Computed values

crystal & symmetry & method & result \\
\hline
cubic ordered Al₀.₇₅In₀.₂₅N & P4̄3m & r2SCAN meta-GGA & Hill shear modulus 104.9 GPa; modulus of elasticity (Hill average) 265.9 GPa; mixing energy relative to InN and AlN in the F4̄3m structure 59.26 meV/atom; νH 0.267; estimated Vickers hardness (empirical correlation) 15.84 GPa; longitudinal sound speed in the polycrystalline material 8.551 km/s \\
GeSb2STe3 & R3m & DFT-LDA & Hill shear modulus 28.86 GPa; modulus of elasticity (Hill average) 71.76 GPa; c11 94.36 GPa; c12 26.66 GPa; c13 31.25 GPa; c33 59.77 GPa \\
triclinic MoO₈TiV₂ & P1̄ & CHGNet 0.3.0 (machine-learned potential) & Hill shear modulus 57.22 GPa; modulus of elasticity (Hill average) 154.1 GPa; highest Γ-point phonon frequency of the simulation cell 676.8 cm-1; νH 0.347; longitudinal sound speed in the polycrystalline material 7.174 km/s; speed of sound (shear waves, polycrystal) 3.475 km/s \\
YIn2N3 & Cmcm & PET-MAD-S 1.6 (machine-learned potential) & Hill shear modulus 58.07 GPa; modulus of elasticity (Hill average) 152.9 GPa; highest Γ-point phonon frequency of the simulation cell 554.0 cm-1 \\
tetragonal AlAs₂Ga₂Sb & I4̄m2 & PET-OMAD-S (machine-learned potential) & Hill shear modulus 33.20 GPa; modulus of elasticity (Hill average) 83.69 GPa; c11 108.5 GPa; c12 23.95 GPa; c13 43.65 GPa; c33 84.74 GPa \\
tetragonal Al₂NiPt & I4/mmm & SevenNet-0 (machine-learned potential) & Hill shear modulus 22.27 GPa; modulus of elasticity (Hill average) 63.85 GPa; c11 202.5 GPa; c12 125.7 GPa; c13 152.6 GPa; c33 170.2 GPa \\
tetragonal Ge₂PbSe₄Sn & P4/mmm & MACE-MPA-0 (machine-learned potential) & Hill shear modulus 24.49 GPa; modulus of elasticity (Hill average) 63.36 GPa; highest Γ-point phonon frequency of the simulation cell 131.6 cm-1; νH 0.294; longitudinal sound speed in the polycrystalline material 3.653 km/s; speed of sound (shear waves, polycrystal) 1.974 km/s \\
FePtNi4 & P3m1 & SevenNet-0 (machine-learned potential) & Hill shear modulus 64.26 GPa; modulus of elasticity (Hill average) 177.3 GPa; c11 349.7 GPa; c12 243.8 GPa; c13 161.6 GPa; c33 382.1 GPa \\
trigonal Hf₂N₆W₃Zr & P3 & PET-MAD-S 1.6 (machine-learned potential) & Hill shear modulus 156.3 GPa; modulus of elasticity (Hill average) 396.1 GPa; highest Γ-point phonon frequency of the simulation cell 709.1 cm-1; mixing energy relative to HfWN₂ and ZrWN₂ in the P6̄ structure 1.777 meV/atom; νH 0.267; longitudinal sound speed in the polycrystalline material 6.179 km/s \\
trigonal Ge₇Si₅ & P3m1 & DFT (PBEsol) & Hill shear modulus 55.09 GPa; modulus of elasticity (Hill average) 134.4 GPa; c11 163.0 GPa; c12 45.83 GPa; c13 28.94 GPa \\
Sc3AlN4 & Pm-3m & DFT (PBEsol) & Hill shear modulus 169.1 GPa; modulus of elasticity (Hill average) 402.9 GPa; mixing energy relative to ScN and AlN in the Fm3̄m structure 125.9 meV/atom; νH 0.192; longitudinal sound speed in the polycrystalline material 10.20 km/s; speed of sound (shear waves, polycrystal) 6.298 km/s \\
AlInGa6Sb6As2 & Imm2 & PET-MAD-S 1.6 (machine-learned potential) & Hill shear modulus 28.08 GPa; modulus of elasticity (Hill average) 70.95 GPa; highest Γ-point phonon frequency of the simulation cell 332.0 cm-1; mixing energy relative to InGa₃Sb₃As and AlGa₃Sb₃As in the Amm2 structure 1.440 meV/atom; νH 0.263; estimated Vickers hardness (empirical correlation) 4.241 GPa \\
rhombohedral ordered KO₃Br₀.₅Cl₀.₅ & R3m & SevenNet-0 (machine-learned potential) & Hill shear modulus 4.35 GPa; modulus of elasticity (Hill average) 11.73 GPa; c11 26.01 GPa; c12 15.40 GPa; c13 8.80 GPa; c33 12.04 GPa \\
cubic ordered PbSe₀.₂₅S₀.₇₅ & Pm3̄m & WC & Hill shear modulus 32.78 GPa; modulus of elasticity (Hill average) 83.16 GPa; mixing energy relative to PbS and PbSe in the Fm3̄m structure 11.27 meV/atom; νH 0.268; longitudinal sound speed in the polycrystalline material 3.660 km/s; speed of sound (shear waves, polycrystal) 2.060 km/s \\
hexagonal AlN₃Sr₃ & P6₃/m & PET-OMat-S (machine-learned potential) & Hill shear modulus 34.01 GPa; modulus of elasticity (Hill average) 85.04 GPa; c11 93.72 GPa; c12 24.31 GPa; c13 42.50 GPa; c33 112.4 GPa \\
monoclinic AgIrTe₄ & P2₁/c & PET-MAD-S 1.6 (machine-learned potential) & Hill shear modulus 25.34 GPa; modulus of elasticity (Hill average) 66.97 GPa \\